Calculated properties

Mg2Hg3STe4 [R3m]
functional: DFT (PBEsol)
elastic constant C44: 10.10 GPa
Poisson's ratio (Hill average): 0.366
longitudinal speed of sound in a polycrystal: 3.036 km/s
transverse speed of sound in a polycrystal: 1.394 km/s
elastic Debye temperature: 147.1 K

trigonal SrCaCu₂Ga₂ [#164]
functional: PET-OMAD-S (machine-learned potential)
elastic constant C44: 25.36 GPa
Poisson's ratio (Hill average): 0.331
longitudinal speed of sound in a polycrystal: 3.640 km/s
transverse speed of sound in a polycrystal: 1.830 km/s
elastic Debye temperature: 220.1 K